Computed values

## NbPt2 (space group #71)
r2SCAN results
modulus of rigidity: 114 GPa
Young's modulus: 299 GPa

## antimony selenide (space group #62)
HSE06+D3 results
magnetization M: 0.00 μB per atom

## zirconium ditelluride (space group #227)
r2SCAN+D4 results
magnetization M: 0.00 μB per atom

## CuHg2BS4 (space group #82)
r2SCAN results
r2SCAN high-frequency relative permittivity: 10.07

## MgMnO2 (space group #166)
r2SCAN+U results
volumetric mass density: 4.55 g/cm³
E_hull (compound itself excluded from the hull): 18 meV atom⁻¹

## Sr2Th2FeIr5 (space group #12)
r2SCAN results
volumetric mass density: 12.55 g/cm³
E_hull (compound itself excluded from the hull): 93 meV atom⁻¹
E_coh per atom: 6.12 eV atom⁻¹
D(EF): 0.61 per eV per atom

## CaTh4(AsO4)6 (space group C2)
r2SCAN results
cell volume per atom: 13.1 Å^3/atom

## calcium pyroantimonate (space group #227)
r2SCAN+U results
magnetization M: 0.00 μB per atom

## MnFe4Ga(11-1) slab (space group #2)
r2SCAN results
surface formation energy: 2.13 J/m2

## V5Mn4FeCu2 (space group #51)
r2SCAN results
remark: the magnetic order is undecided
largest local moment: 2.67 μB
μ_0M_s: 0.12 T
unsigned degree of spin polarisation at EF: 13 %

## BaSrRu4As4(001) slab (space group #123), another termination
r2SCAN results
surface formation energy: 0.90 J/m2

## Ce8ON7 (space group Fm-3m), no spin
r2SCAN results
formation energy per atom: -1.87 eV atom⁻¹

## NiPt3 (space group #166)
r2SCAN results
modulus of rigidity: 78 GPa
Young's modulus: 211 GPa

## Pt4Sn3Sb(10-10) slab (space group #194), slab: large
the study of adsorption in BEEF-vdW (on RPBE's structures) results
σ_BEEF-vdW(ΔE_ads(H)): 0.11 eV
BEEF-vdW uncertainty in the adsorption energy of CO: 0.15 eV
σ_BEEF-vdW(ΔE_ads(H) − ΔE_ads(CO)): 0.09 eV

## Ti4SnO10 (space group #2)
r2SCAN results
cell volume per atom: 10.8 Å^3/atom

## Hf5Ge2Si3O20 (space group #82)
HSE06 results
calculated VBM–CBM gap: 6.48 eV

## Sr5Mg21Ge15 (space group #83)
r2SCAN results
cell volume per atom: 22.5 Å^3/atom

## Cs3Ir2Ge2 (space group I4/mmm)
r2SCAN+rVV10 results
cell volume per atom: 42.2 Å^3/atom

## LiZr2TaC2O2 (space group #166)
r2SCAN results
modulus of rigidity: 99 GPa
Young's modulus: 247 GPa

## hexagonal Laves phase CaMg2
r2SCAN results
modulus of rigidity: 23 GPa
Young's modulus: 55 GPa
experiment: shear modulus 21.3 GPa (Voigt average from measured stiffnesses)

## sodium zirconate (space group #12)
r2SCAN results
modulus of rigidity: 59 GPa
Young's modulus: 146 GPa

## Ce2GeSi (space group P21/m)
r2SCAN results
volumetric mass density: 6.30 g/cm³
E_hull (compound itself excluded from the hull): 25 meV atom⁻¹
E_coh per atom: 4.92 eV atom⁻¹
D(EF): 0.75 per eV per atom

## Lu2ScAlO6 (space group P21/c)
r2SCAN0 results
formation energy per atom: -3.77 eV atom⁻¹

## RhPdAuIn2(001) slab (space group #26)
r2SCAN results
remark: on the RhIn side of (001), next to Rh
activation barrier Ea for H2(ads) dissociation calculated with the r2SCAN functional: 0.04 eV
energy of dissociatively adsorbed H2 with adjacent fragments, using the r²SCAN functional: -0.39 eV
r²SCAN transition state energy for dissociative chemisorption of H2: -0.14 eV